Calculated properties

amorphous InGaZnO4 of low density (5.53 g/cm³), O atom (bonded to 3 In; 3.48 Å from the defect) at interstitial H (charge -1; as a hydroxyl; nearest metals In at 2.6 Å, Ga at 2.6 Å, Ga at 3.1 Å, In at 3.3 Å and Ga at 3.4 Å) | r²SCAN (remark: such values missed their lab check; a learned potential made the glass; metals trap two of the electrons, and in HSE06 such forms are almost never as stable as charge +1) | electric quadrupole coupling constant C_Q of the O-17 nucleus 3.10 MHz | quadrupolar asymmetry parameter ηQ 0.36